According to GGA-PBE, TaBiSr2O6 (R3, No. 146) has a theoretical direct band gap of 3.14 eV.
At the LDA level, Bi4Sm2O9 (Ibam, No. 72) (remark: 4f levels left out) shows a theoretical direct band gap of 1.79 eV.
According to r²SCAN, KMgPO4·6H2O (Pmn21) has a theoretical direct band gap of 5.40 eV.
At the HSE06 level, OsBa2H6 (Fm-3m, No. 225) shows a theoretical direct band gap of 3.38 eV.
According to HSE06, Ca4AsCl5 (C2/m, No. 12) has a theoretical direct band gap of 2.59 eV.
According to HSE06, CuLaS2 (P2_1/c, No. 14) has a theoretical direct band gap of 2.19 eV.
According to HSE06, ordered Na0.25Li0.75H (Pm-3m, No. 221) has a theoretical direct band gap of 4.50 eV.
According to HSE06, HfPdS4 (P-3m1, No. 164) has a theoretical direct band gap of 1.56 eV.